Computed values

- Nb3Pt4 (No. 139): HSE06 hybrid DFT computed VBM–CBM gap 0.00 eV
- SiH (No. 166): r²SCAN+D3(BJ) computed VBM–CBM gap 2.37 eV
- Li2BaSe2 (No. 164), on the lattice of Li2BaS2: DFT-LDA computed VBM–CBM gap 2.13 eV
- LiIrS2 (No. 194): r2SCAN meta-GGA computed VBM–CBM gap 1.14 eV
- SrPtCuZn (R3m): BLYP computed VBM–CBM gap 0.00 eV
- 1T-SnSe2 (P-3m1), +2% uniaxial strain along [0001]: LDA (VWN) computed VBM–CBM gap 0.51 eV; vs lab value: unstrained SnSe2 (CdI2 type (C6), P-3m1): band gap 1.0 eV (indirect)
- Ca3AuN (Pm-3m): HSE06 hybrid DFT computed VBM–CBM gap 0.00 eV
- tetragonal MoB, -0.8% biaxial strain in the (100) plane: r²SCAN+rVV10+SOC computed VBM–CBM gap 0.00 eV; vs lab value: unstrained MoB (α, I41/amd): band gap 0 eV (metallic, no gap)
- BiGaO3 (Pcca), +1.5% biaxial strain in the (010) plane: LMBJ computed VBM–CBM gap 3.28 eV
- zinc blende BeTe, +1.5% uniaxial strain along [001]: N12-SX computed VBM–CBM gap 2.68 eV; vs lab value: unstrained BeTe (F-43m): band gap 2.8 eV (indirect)
- L12 PdAu3 (Pm-3m): DFT (PBEsol) computed VBM–CBM gap 0.00 eV
- MoOBr2Cl2 (P1): HSE06+D3(BJ) computed VBM–CBM gap 1.60 eV
- YAgSe2 (No. 156), on the lattice of YAgS2: r2SCAN meta-GGA computed VBM–CBM gap 1.80 eV
- anti-ThCr2Si2-type La2BiO2, +0.8% biaxial strain in the (001) plane: HSE06 hybrid DFT computed VBM–CBM gap 0.00 eV
- RbCrTeS (Cm): HLE16 computed VBM–CBM gap 0.28 eV
- La3AgN3 (No. 123): HSE06 hybrid DFT computed VBM–CBM gap 0.00 eV
- 2H-WSe2, at 1.5 GPa: HSE06+D3(BJ) computed VBM–CBM gap 1.37 eV; vs lab value: WSe2 (2H, P63/mmc) at ambient pressure: band gap 1.2 eV (bulk, indirect)
- Pb4SSe2Te (P4/mmm), +0.5% biaxial strain in the (001) plane: HSE06 hybrid DFT computed VBM–CBM gap 0.60 eV
- LiY2AuO2Te2 (No. 115), +1.6% uniaxial strain along [100]: HISS computed VBM–CBM gap 1.65 eV
- CoB2 (No. 194): HSEsol computed VBM–CBM gap 0.00 eV
- ordered Rb0.5Li0.5Br (No. 71), at 3 GPa: HSE06 hybrid DFT computed VBM–CBM gap 5.58 eV
- RuPtO4 (Cmmm), +1.2% biaxial strain in the (001) plane: HSE06 hybrid DFT (remark: doubtful: the run may have ended in a false, metastable or unconverged electronic or spin state) computed VBM–CBM gap 0.00 eV
- Ca3EuSn8 (P-3m1): HISS computed VBM–CBM gap 0.00 eV
- YLu3Zr2P6 (No. 38), -0.75% biaxial strain in the (010) plane: HSE06 hybrid DFT computed VBM–CBM gap 0.00 eV